DFT (r2SCAN) gives Cd substituting for Na in NaLaO2 (I41/amd) (1 in 8) (remark: doubtful) a net spin magnetization integrated over the cell of 0.098 μ_B and a highest spin moment of any atom of 0.017 μ_B.
DFT (PBE) predicts that r-TiAl$_{2}$ has an a-axis lattice constant of 3.966 Å, a c lattice constant of 24.32 Å, a density of 3.536 g/cm^3, a mean distance to the closest neighbouring atom of 2.735 Å and a shortest interatomic contact of 2.729 Å. Measurements on TiAl2 (I41/amd) find a = 3.976, c = 24.36 Å (HfGa2 type) and a density of 3.512 g/cm³ (X-ray density).
SevenNet-l3i5 (machine-learned potential) gives a (001)-oriented surface of Th2S3-type dititanium trioxide (Pnma, No. 62) (film thickness 8.2 Å) a surface formation energy of 1.5 J/m^2.
WC gives aluminum incorporated on the germanium sublattice (Al$_{Ge}$) (site 3 of 3) in ordered Ge$_{1.5}$Si$_{1.5}$N$_{4}$ (Pm, No. 6) (1/6 substitution) (remark: doubtful: it includes the strain energy of another functional's geometry) a substitutional energy of -1.4 eV.
PBE+D3(BJ) predicts that a (11$\bar{2}$0)-oriented surface of ordered Zn$_{0.5}$Hg$_{0.5}$Te (R3m, No. 160) (film thickness 9.1 Å) has a calculated smallest valence-to-conduction band gap at the same k-point of 1.037 eV.
hybrid DFT (HSE06) predicts that a neutral silicon monovacancy (V$_{Si}$) (site 2 of 2) in GeSi$_{2}$N$_{4}$ (P2$_{1}$/m, No. 11) (supercell of 28 atoms) has a calculated widest DOS gap near the Fermi level E$_{F}$ of 2.658 eV, a calculated energy separation between the highest filled and lowest empty states of 0.000 eV and a highest spin moment of any atom of 0.715 μ_B.
DFT (PBE) predicts that a (100)-oriented surface of barium monosilicide (BaSi) (Cmcm, No. 63) (film thickness 9.9 Å) has an electronic density of states near the Fermi level (within about 0.2 eV) of 0.703 states/eV per atom.
DFT (PBE) predicts that a (001)-oriented surface of AgFeAs (P4/nmm, No. 129) (film thickness 12.2 Å) (remark: doubtful) has a mean distance to the closest neighbouring atom of 2.483 Å, a geometric slab thickness excluding atomic radii of 10.05 Å and a shortest interatomic contact of 2.360 Å.
DFT (PBE) predicts that Zn$_{3}$SeS$_{2}$ (Imm2, No. 44) has an average volume per atom of 21 Å³ per atom.
DFT (PBE) gives germanium incorporated on the indium sublattice (Ge$_{In}$) in wurtzite indium monophosphide (P6$_{3}$mc, No. 186) (1/18 substitution) (remark: doubtful) a net spin magnetization integrated over the cell of 0.225 μ_B and a highest spin moment of any atom of 0.024 μ_B.
DFT (r2SCAN) gives boron incorporated on the carbon sublattice (B$_{C}$) (next to 1 Si and 3 Ti) in TiSiC$_{2}$ (R3m, No. 160) (1/14 substitution) (remark: doubtful) a net spin magnetization integrated over the cell of 1 μ_B.
DFT (PBE) predicts that a (11$\bar{2}$0)-oriented surface of ordered In$_{0.5}$Ga$_{0.5}$P$_{0.5}$As$_{0.5}$ (P3m1, No. 156) (film thickness 6.2 Å) has an ionisation energy of 5.4 eV.
DFT (PBEsol) gives a neutral antimony monovacancy (V$_{Sb}$) in Al$_{3}$PAsSb (P3m1, No. 156) (supercell of 24 atoms) a highest spin moment of any atom of 0.079 μ_B.
DFT-LDA gives a (10$\bar{1}$0)-oriented surface of ordered PbS$_{0.75}$Se$_{0.25}$ (R$\bar{3}$m, No. 166) (film thickness 3.6 Å) a surface formation energy of 0.6 J/m^2.
PBE0@PBE predicts that a (100)-oriented surface of ordered Si$_{0.5}$Ge$_{0.5}$ (Ama2, No. 40) (H-terminated 5.9 Å slab) has an electron affinity (EA) of 2.6 eV.
DFT-LDA gives the (100) surface of Pt2GeSi (Pmma) (9.8 Å film) an electronic density of states near the Fermi level (within about 0.2 eV) of 0.192 states/eV per atom.
DFT (PBEsol) predicts that a neutral silicon-on-tin antisite (Si$_{Sn}$) (site 2 of 2) in SnSi$_{5}$ (Fmm2, No. 42) (supercell of 36 atoms) has a mean outward displacement of first-shell atoms from the defect site of -0.180 Å and a max. displacement of host atoms of 0.199 Å.
DFT (PBEsol) gives tungsten incorporated on the titanium sublattice (W$_{Ti}$) in ordered Hf$_{0.75}$Ti$_{0.25}$C (Pmmm, No. 47) (1/4 substitution) an electronic density of states near the Fermi level (within about 0.4 eV) of 0.197 states/eV per atom.
DFT (PBEsol) predicts that SnGe2CSi8 (P1) has a C–neighbour distance averaged over the 4 closest atoms of 2.009 Å.
WC predicts that Ga3Al2InN6 (P31m) has an effective mass of electrons of 0.20 m₀.
DFT (PBE) predicts that a neutral nitrogen monovacancy (V$_{N}$) in wurtzite aluminium nitride (supercell of 36 atoms) has a mean outward displacement of first-shell atoms from the defect site of -0.028 Å and a max. displacement of host atoms of 0.033 Å.
DFT-LDA predicts that manganese incorporated on the scandium sublattice (Mn$_{Sc}$) (site 3 of 3) in YSc$_{3}$AlN$_{5}$ (Cm, No. 8) (1/9 substitution) (remark: doubtful: the moment doesn't fit the electron count, so bands are partly filled on this k-mesh) has a net spin magnetization integrated over the cell of 3.286 μ_B and a highest spin moment of any atom of 3.141 μ_B.
DFT (PBE) predicts that In$_{3}$PAsSb (P3m1, No. 156) (remark: doubtful: it includes the strain energy of another functional's geometry) has a formation energy of -0.2 eV/atom.
DFT (PBEsol) gives a neutral phosphorus monovacancy (V$_{P}$) in Al$_{2}$NP (P3m1, No. 156) ((0001) biaxial strain ε = -2% (indexed on the ordered crystal's axes), 36 atoms per cell) a net spin magnetization integrated over the cell of 0.925 μ_B and a highest spin moment of any atom of 0.099 μ_B.